Calculated properties

Task: estimate the GW (G0W0@HSE06) result for Cd1 Mg2 S2 Te3 Zn2 (Cm).
Answer: calculated band gap E_g 2.48 eV